Computed values

A Ga atom (bonded to 6 O; 2.64 Å from the defect) at interstitial H (charge -1; as a hydroxyl; nearest metals Ga at 2.4 Å, In at 2.5 Å, Ga at 2.6 Å, In at 2.6 Å and In at 2.7 Å) in amorphous In-Ga mixed oxide with a molar In-to-Ga ratio of 2:1 was studied in DFT (r2SCAN) (remark: such values missed their lab check; a learned potential made the glass; metals trap two of the electrons, and in HSE06 such forms are almost never as stable as charge +1), where its quadrupole coupling C_Q of ⁷¹Ga equals 11.7 MHz and its field-gradient asymmetry η equals 0.76. Within transition-state theory on rev-vdW-DF2//r2SCAN+rVV10, the reaction N-H* + Hf(MeCp)2Me2 → N-Hf(MeCp)2Me* + CH4 (with that N pulled off the surface in the product's settled form, so that the unit has no bond to the surface; Hf(MeCp)2Me2 = dimethylbis(methylcyclopentadienyl)hafnium) on AlN(0001) with three NH$_{2}$ and one NH$_{3}$ per four surface Al atoms (1.00 nm² supercell, gas pressure 10 Pa) (remark: not checked against measurements; a product has no bond to the surface, and might desorb; the polar slab has an unscreened field) is found to have a Arrhenius activation energy of desorption of the gaseous product (250 °C) of 0.12 eV and a log10 of the rate constant of desorption of the gaseous product in s⁻¹ (250 °C) of 11.9. the reaction Si2* → 2 Si* on Co/Si-terminated CoSi(100) was studied in harmonic transition-state theory on optB88-vdW//rev-vdW-DF2 (remark: the same calculation in rev-vdW-DF2 missed its lab check on barriers; the saddle has no imaginary mode on a rigid slab), where its log10 of the forward rate constant in s⁻¹ (200 °C) equals 9.8, its log10 of the forward rate constant in s⁻¹ (300 °C) equals 10.3, its log10 of the forward rate constant in s⁻¹ (400 °C) equals 10.7 and its log10 of the backward rate constant in s⁻¹ (300 °C, per site at unit coverages) equals 12.7. Within PW6B95-D3(BJ)//ωB97X-D3(BJ), the gas-phase reaction MoOF4 + Si(NH2)(OSiH3)3 → Mo(OSi(OSiH3)3)(NH2)F4 (second reactant: a molecular model of an amino group on oxide; surface modeled: silicon oxynitride) (remark: not checked against measurements) is found to have an activation enthalpy at 298 K (from separated reactants, singlet path) of 79.3 kJ/mol. Within hybrid DFT (HSE06), Ni on Si's site in diamond cubic Si [Fd-3m] (in its lowest form at each charge) (remark: the spin is unsure) is found to have a transition level above the valence band top at a hydrostatic volume change of -1.5% (+1/0) of 0.102 eV, a transition level above the valence band top at a hydrostatic volume change of +1.5% (+1/0) of 0.135 eV and a transition level above the valence band top at +1% strain under uniaxial stress along [110] in the most favourable orientation (+1/0) of 0.061 eV. The band of the O-H stretch of hydrogen-bonded OH bonded to Si (the 3rd highest in wavenumber of 3 such; one mode per cell) at the reacting site before the step O-H* + O-Hf(C5H5)(NMe2)2* → (O)2Hf(C5H5)(NMe2)* + HNMe2 (earlier: HfCp(NMe2)3 binds at O-H and loses NMe2 as HNMe2) on amorphous SiO$_{2}$ surface with 4.1 OH groups per nm² (lateral cell size 1.5 nm²) was studied in DFT-PBEsol (remark: such values missed their lab check in r2SCAN+rVV10; one small patch, and a learned potential made the glass), where its harmonic wavenumber equals 2714 cm-1. Within LAK + defect scattering theory, interstitial C in Nb [Im-3m] is found to have a residual resistivity in the dilute limit of 5.85 μΩ cm per at.%. gaseous MnI2⁻ (quintet, anion of: manganese diiodide) was studied in ωB97X-D3(BJ), where its zero-point energy equals 0.034 eV.